Calculations on gadolinium titanate [Cmc21, No. 36] with r2SCAN and HSE06 (remark: signs depend on the cell's orientation) yield a piezoelectric modulus d15 of -10.7 pC/N, a piezoelectric modulus d24 of 57.2 pC/N, a piezoelectric modulus d31 of 15.5 pC/N, a piezoelectric modulus d32 of 2.6 pC/N and a piezoelectric modulus d33 of -31.9 pC/N.
Calculations on InNiTeO6 [P42nm, No. 102] (at 300 K) with r2SCAN+U yield a third- to second-order force ratio F3/F2 in percent at classical thermal displacements of 15, a percentage contribution of four-phonon processes to the scattering of heat-carrying phonons of 4 and a coherence contribution to lattice thermal conductivity in percent of 4.
With r2SCAN+rVV10, we obtain for ordered Mg0.5Cd0.5Te [P-4m2, No. 115] (at 300 K) an a-axis κph within one 100 nm crystallite of 2.9 W/(m·K), a lattice thermal conductivity along the b axis within a single 100 nm grain of 2.9 W/(m·K) and a lattice thermal conductivity κL of an individual 100 nm crystallite along the c axis of 2.3 W/(m·K).
With DFT (r2SCAN), we obtain for ThSi2-type BaGe2 [I41/amd] a superconducting gap Δ of 0.78 meV, a relative spread of SC gap values of 31 %, a London length λL of 98 nm, a superconducting coherence length of 66 nm, a γ (with electron-phonon mass enhancement) of 5.1 mJ/(K² mol of formula units) and a spin-summed Fermi-level DOS of 0.39 per eV per atom.